First-principles data

Sc/F co-substituted polar orthorhombic Hf0.5Zr0.5O2, Sc at 3.12% of the cation sublattice and F at 1.56% of the anion sublattice, zero stress, single Zr16Hf15ScO63F SQS cell, homogeneous polarization switching with polar and spacer layers interchanged by r2SCAN+rVV10 (remark: not checked against measurements; another path to the same state is lower) -> polarization reversal barrier 102.7 meV per formula unit
pristine (010) facet of Pnma NiSi (smallest lattice constant b), C atom (bonded to 3 H and Al, and to Ni of the surface) of intact adsorbed AlMe2(OiPr), 0.44 nm⁻² coverage by r2SCAN ΔSCF on r2SCAN+rVV10 geometries (remark: not checked against measurements; the thin slab distorts; the surface is metastable, as it has a lower form; at best metastable, as a reacted form is lower) -> ΔBE (C 1s, adsorbate-free surface WF added) vs. C bonded to 3 H and Al in the gas-phase DMAI monomer, AlMe2(OiPr) -1.20 eV, initial-state part of the C 1s shift (relative to C bonded to 3 H and Al in gaseous AlMe2(OiPr), after adding the adsorbate-free surface's work function) 1.28 eV, final-state (screening) part of the C 1s shift (relative to C bonded to 3 H and Al in gaseous AlMe2(OiPr), after adding the adsorbate-free surface's work function) -2.48 eV